Calculated properties

Q: What does DFT-r2SCAN give for AcInTe$_{2}$ (P2$_{1}$/m, no. 11)?
A: The ⟨d$_{NN}$⟩ for In is 2.892 Å.

Task: estimate the DFT-r2SCAN result for Al$_{2}$In$_{2}$NPAs$_{2}$ (Amm2, no. 38).
Answer: ⟨d$_{NN}$⟩ for In 2.427 Å